Simulation summary

AlYSc2N4 [Cm, monoclinic] by PBEsol (remark: without LO-TO splitting) => highest-frequency Γ mode without LO–TO splitting 643 cm⁻¹
CrWS4 [P-6m2, hexagonal], constrained to the WCrSe4 lattice by LDA => theoretical band gap 0.00 eV